monoclinic VB2O4 (space group C2/c) / Boltzmann equation in r2SCAN+U+rVV10 (remark: without scattering by spins) / lattice thermal conductivity in its worst direction at 300 K by the Boltzmann equation in r2SCAN+U: 38.59 W/(m K) / ratio of the best direction's lattice thermal conductivity to the worst's at 300 K by the Boltzmann equation in r2SCAN+U: 1.42 / mean lattice thermal conductivity at 300 K by the Boltzmann equation in r2SCAN+U: 45.70 W/(m K) / mean lattice thermal conductivity in r2SCAN+U with dispersion forces at 300 K in grains of 50 nm: 18.10 W/(m K)
monoclinic Ni2Mn3O8 (space group C2/m) / Boltzmann equation in r2SCAN+U+rVV10 (remark: without scattering by spins) / lattice thermal conductivity in its worst direction at 300 K by the Boltzmann equation in r2SCAN+U: 18.20 W/(m K) / ratio of the best direction's lattice thermal conductivity to the worst's at 300 K by the Boltzmann equation in r2SCAN+U: 2.00 / mean lattice thermal conductivity in r2SCAN+U with dispersion forces at 300 K: 30.04 W/(m K)
monoclinic Mg4VO5 (space group C2/m), temperature: 300 / Boltzmann equation in r2SCAN+U (remark: without scattering by spins) / lattice thermal conductivity in its worst direction at 300 K by the Boltzmann equation in r2SCAN+U: 21.42 W/(m K)
rhombohedral CaCoF6 (space group R-3) / Boltzmann equation in r2SCAN+U+rVV10 (remark: without scattering by spins) / lattice thermal conductivity in its worst direction at 300 K by the Boltzmann equation in r2SCAN+U: 1.61 W/(m K) / ratio of the best direction's lattice thermal conductivity to the worst's at 300 K by the Boltzmann equation in r2SCAN+U: 1.40 / mean lattice thermal conductivity at 300 K by the Boltzmann equation in r2SCAN+U: 1.82 W/(m K) / mean lattice thermal conductivity in r2SCAN+U with dispersion forces at 300 K in grains of 20 nm: 1.32 W/(m K)
trigonal HfVCl6 (space group P-31c) / Boltzmann equation in r2SCAN+U+rVV10 (remark: without scattering by spins) / lattice thermal conductivity in its worst direction at 300 K by the Boltzmann equation in r2SCAN+U: 0.75 W/(m K) / ratio of the lattice thermal conductivity in r2SCAN+U with dispersion forces at 300 K in the best direction to that in the worst: 4.09 / mean lattice thermal conductivity at 300 K by the Boltzmann equation in r2SCAN+U: 2.29 W/(m K)
trigonal Mg2MnF6 (space group P-31m) / Boltzmann equation in r2SCAN+U+rVV10 (remark: without scattering by spins) / lattice thermal conductivity in its worst direction at 300 K by the Boltzmann equation in r2SCAN+U: 7.31 W/(m K) / ratio of the best direction's lattice thermal conductivity to the worst's at 300 K by the Boltzmann equation in r2SCAN+U: 1.26 / mean lattice thermal conductivity at 300 K by the Boltzmann equation in r2SCAN+U: 8.60 W/(m K) / mean lattice thermal conductivity in r2SCAN+U with dispersion forces at 300 K in grains of 20 nm: 4.33 W/(m K)
Dy2NiMnO6 double perovskite / Boltzmann equation in r2SCAN+U (remark: without scattering by spins) / lattice thermal conductivity in its worst direction at 300 K by the Boltzmann equation in r2SCAN+U: 6.96 W/(m K) / mean lattice thermal conductivity at 300 K by the Boltzmann equation in r2SCAN+U: 7.32 W/(m K)
hexagonal CrI3 (space group P6_3/mcm) / Boltzmann equation in r2SCAN+U+rVV10 (remark: without scattering by spins) / lattice thermal conductivity in its worst direction at 300 K by the Boltzmann equation in r2SCAN+U: 0.58 W/(m K) / ratio of the best direction's lattice thermal conductivity to the worst's at 300 K by the Boltzmann equation in r2SCAN+U: 15.35 / mean lattice thermal conductivity in r2SCAN+U with dispersion forces at 300 K: 3.33 W/(m K)
MnVO4 (space group Imma) / Boltzmann equation in r2SCAN+U+rVV10 (remark: without scattering by spins) / lattice thermal conductivity in its worst direction at 300 K by the Boltzmann equation in r2SCAN+U: 5.57 W/(m K) / ratio of the best direction's lattice thermal conductivity to the worst's at 300 K by the Boltzmann equation in r2SCAN+U: 3.70 / mean lattice thermal conductivity at 300 K by the Boltzmann equation in r2SCAN+U: 14.29 W/(m K) / mean lattice thermal conductivity in r2SCAN+U with dispersion forces at 300 K in grains of 50 nm: 8.3 W/(m K)